Computed values

[PBE0-D3(BJ) on r2SCAN+rVV10 geometries] organosilicate glass (SiCOH) with CH3/Si = 1 (Si22C22O33H66 model), reaction Si-O + CH3OH → Si-OCH3 + H-O of one molecule with one Si-O bond, one typical bond, r = 1.63 Å, θ(Si–O–Si) = 130°, nearest neighbors of attacked Si: 3 O and 1 C, of leaving O: 2 Si (remark: the same calculation in r2SCAN+rVV10 missed its lab check on reaction energies; the glass is a bond-switching model): ΔE_rxn (vs. free molecule + empty glass, negative = favourable) = 0.16 eV
[rev-vdW-DF2 on r2SCAN+rVV10 geometries] amorphous SiOₓ with x = 1.75 (modelled as Si40O70), reaction Si-O + H2 → Si-H + H-O of one molecule with one Si-O bond, at one 1.63 Å bond picked for a low product, with the attacked Si bonded to 4 O, and the leaving O to 2 Si at an angle of 139° to the bond (remark: the same calculation in r2SCAN+rVV10 missed its lab check on reaction energies; the glass is a bond-switching model): ΔE_rxn (vs. free molecule + empty glass, negative = favourable) = 0.48 eV
[r2SCAN+rVV10] Si(100)-(2×1), with one F on each dimer atom, etch step (*Ge)(*Si)(*SiF)SiF + F(g) → Si-F-Si, with the radical bridging the two atoms whose bond has parted (F• breaking the Si-Si dimer bond; Ge in place of one of the site's Si neighbours), 1.18 nm² cell (remark: not checked against measurements; its electronic state is in doubt): energy of reaction, separated reactants to product = -3.84 eV
[rev-vdW-DF2] reaction Mo((CH3)3CN)2(N(CH3)2)2* → Mo(CH3C(CH2)(CH3)N)((CH3)3CN)(N(CH3)2)2* + H* on Mo/Si-terminated tetragonal MoSi2(110) (remark: this method puts whole depositions too far uphill): ΔrE for separately adsorbed species = -0.05 eV
[PBE0-D3(BJ) on r2SCAN+rVV10 geometries] a-SrTiO3, reaction Sr-O + H2 → Sr-H + H-O of one molecule with one Sr-O bond, lowest obtained in a survey of bonds of the same type (remark: the same calculation in r2SCAN+rVV10 missed its lab check on reaction energies; a learned potential made the glass; the search is unsure in glasses with a metal; reducing the cations instead may be far more favourable; the attacked bond doesn't fully break): ΔE_rxn (vs. free molecule + empty glass, negative = favourable) = -0.14 eV
[HSE06-D3(BJ)//r2SCAN+rVV10] hydroxylated wurtzite ZnO(0001) with 5.6 bridging OH/nm², reaction O-ZnEt* + O → O-ZnO* + Et (ligand's substitution by a radical; following O-H* + ZnEt2 → O-ZnEt* + C2H6; the grafted Zn is bonded to one O and one OH of the surface), in-plane supercell area 1.08 nm² (remark: not checked against measurements; other bonds change too; the polar slab has an unscreened field): reaction energy ΔE, separated reactants → separated products = -0.83 eV
[rev-vdW-DF2] AlH2I* → AlH2* + I* on η2-CuAl(001) (Al/Cu-terminated, axis convention b < c < a) (remark: this method puts whole depositions too far uphill): ΔrE for separately adsorbed species = -0.13 eV
[r2SCAN+rVV10//rev-vdW-DF2] reaction Ni(CH2CHCH2)(Cp)* → Ni(Cp)* + CH2CHCH2* on Ni/Si-terminated NiSi(010) (axes b < a < c) (remark: this method puts whole depositions too far uphill): ΔrE for separately adsorbed species = -1.79 eV
[RPBE//rev-vdW-DF2] cleavage of H from cyclo[CCHCHCHCH]*, yielding cyclo[CCCHCHCH]* and H*, on the (101) facet of Al/Cu-terminated θ-CuAl2 (remark: not checked against measurements): ΔrE for separately adsorbed species = 0.34 eV
[rev-vdW-DF2//r2SCAN+rVV10] clean (110) face of SnO2 in the tetragonal rutile structure, etch step *SnBr + HBr(g) → *SnBr-Br + H (on 1 O) (HBr splitting its H-Br bond; once the site has reacted with 1 HBr), A_cell = 1.29 nm² (remark: not checked against measurements; other bonds change too; sensitive to the slab's thickness; the product isn't quite the equation's): relative energy of the product (separated reactants = 0) = -0.43 eV
[rev-vdW-DF2] elementary step CH3NCH2* + * → CH3NCH* + H* on Ni2Al3(10-11) with Al termination (remark: not checked against measurements): ΔrE for separately adsorbed species = -0.11 eV
[HSE06-D3(BJ)//r2SCAN+rVV10] β-Si3N4(0001) with 6.0 NH2 and 6.0 NH per nm², reaction N-H* + N-Al(NH2)2* → (N)2Al(NH2)* + NH3 (condensation; following N-H* + AlMe3 → N-AlMe2* + CH4 and then N-AlMe2* + NH3 → N-AlMe(NH2)* + CH4 and then N-AlMe(NH2)* + NH3 → N-Al(NH2)2* + CH4; the grafted Al is bonded to one N and two NH2 of the surface), 1.50 nm² cell (remark: not checked against measurements): energy of the separated products relative to the initial state = 1.27 eV, E_rxn to the separated products, at the best site found = 0.31 eV, energy of reaction to the adsorbed products, without desorption = 0.45 eV, energy change on desorption of the product molecule (adsorbed → gas) = 0.81 eV
[r2SCAN+rVV10//rev-vdW-DF2] the reaction HCOOH* → HCOO* + H* on Rh(211) precovered with 1.7 (Cp) per nm², 1.78 nm² cell (remark: not checked against measurements; the search may have missed a lower arrangement of the layer; the slab's lower magnetic state isn't used): ΔrE for separately adsorbed species = -1.08 eV
[r2SCAN+rVV10] H-terminated Ge(001)-(2×1) except at the reaction site, reaction SnH2* → Sn* + H2(g) (elimination from an adsorbed fragment; the group's H leaves with one of its own H atoms) bridging neighbouring atoms of two dimers in one row (Ge and Ge), in-plane supercell area 2.56 nm² (remark: not checked against measurements): E_rxn to fully separated products = 0.05 eV, pre-desorption reaction energy (to adsorbed products) = 0.41 eV
[rev-vdW-DF2] dissociation step MoO(HCl)(NH2)Cl3(ad) → MoO(NH2)Cl3(ad) + HCl(ad) on β-Mo2N(001) with mixed Mo/N termination (remark: this method puts whole depositions too far uphill): ΔrE for separately adsorbed species = -2.07 eV
[HSE06-D3(BJ)//r2SCAN+rVV10] hydroxylated hexagonal La2O3(0001) surface with 10.0 OH/nm², reaction O-AlCl2* + H2O → O-AlCl(OH)* + HCl (co-reactant's ligand exchange; following O-H* + AlCl3 → O-AlCl2* + HCl; the grafted Al is bonded to one O and one OH of the surface), in-plane supercell area 1.20 nm² (remark: not checked against measurements; other bonds change too): reaction energy ΔE, separated reactants → separated products = 0.53 eV, reaction energy excluding product desorption (separated reactants to adsorbed products) = 0.23 eV, energy needed to release the adsorbed product into the gas phase = 0.30 eV
[r2SCAN on r2SCAN+rVV10 geometries] hydrogenated amorphous silicon carbide (SiC:H) with 42% H (modelled as Si40C44H60), reaction Si-Si + CH3OH → Si-OCH3 + H-Si of one molecule with one Si-Si bond, at one 2.39 Å bond picked for a low transition state, with the attacked Si bonded to 2 C and 2 Si, and the leaving Si to 1 H, 2 C and 1 Si at angles of 98°, 116° and 116° to the bond (remark: the same calculation in r2SCAN+rVV10 missed its lab check on reaction energies; the glass is a bond-switching model): ΔE_rxn (vs. free molecule + empty glass, negative = favourable) = 0.01 eV
[RPBE//rev-vdW-DF2] bond scission of adsorbed CH3CH2CH2CH that gives CH3CH2CH2C* and H* on platinum (111) (remark: not checked against measurements): ΔrE for separately adsorbed species = -0.68 eV
[RPBE//rev-vdW-DF2] reaction Co(acac)3* → Co(CH3C(O)CC(CH3)O)(acac)2* + H* on Co/Si-terminated CoSi2(110), acac: acetylacetonate (remark: this method puts whole depositions too far uphill): ΔrE for separately adsorbed species = -0.85 eV
[rev-vdW-DF2//r2SCAN+rVV10] α-cristobalite SiO2(101) terminated by 4.9 non-geminal single silanol groups per nm², reaction O-BMe2* + O3 → O-BMe(OOOMe)* (oxidant's insertion; following O-H* + BMe3 → O-BMe2* + CH4; the grafted B is bonded to one O of the surface), in-plane supercell area 1.63 nm² (remark: not checked against measurements; other bonds change too): product energy referenced to the separated reactants = -3.01 eV
[RPBE//rev-vdW-DF2] surface reaction SiCl3N(CH3)2(a) → N(CH3)2(a) + SiCl3(a) on ZrSi2(021) terminated by Si (cell with c < a < b) (remark: not checked against measurements): ΔrE for separately adsorbed species = -0.81 eV
[r2SCAN+rVV10] (110)-oriented GaP with a clean surface, etch step (*P)2(*PH)GaF → the surface without it + GaF(g) (GaF leaving; once the site has reacted with 1 HF), 1.25 nm² slab cell (remark: not checked against measurements): energy of reaction with the products at infinite separation = 3.17 eV, energy of the desorbed gaseous product relative to its adsorbed state = 1.18 eV
[PBE0-D3(BJ) on r2SCAN+rVV10 geometries] a-MgSiO3, reaction Si-O + HBr → Si-Br + H-O of one molecule with one Si-O bond, at one 1.66 Å bond picked for a low transition state and for a low product, with the attacked Si bonded to 4 O, and the leaving O to 1 Si and 2 Mg at angles of 93° and 115° to the bond (remark: the same calculation in r2SCAN+rVV10 missed its lab check on reaction energies; a learned potential made the glass; other bonds change too; the search is unsure in glasses with a metal; the molecule splits at another bond first; the attacked bond doesn't fully break; counted from a lower form of the glass): ΔE_rxn (vs. free molecule + empty glass, negative = favourable) = 0.31 eV
[RPBE//rev-vdW-DF2] the reaction AlH3Cl* → AlH3* + Cl* on Al-terminated NiAl(100) (remark: this method puts whole depositions too far uphill): ΔrE for separately adsorbed species = 0.05 eV